Computed values

Crystal, Functional, Remark, ΔE_rxn (species adsorbed separately) [eV]
CH₃C(C)CHC(C)CH₂* → CH₃C(C)CH* + CH₂CC* on Ru(10-15), RPBE//rev-vdW-DF2, not checked against measurements, 0.02
reaction MoCp(CO)* → Mo(Cp)* + CO* on Mo(321), optB88-vdW//rev-vdW-DF2, this method puts whole depositions too far uphill, 0.65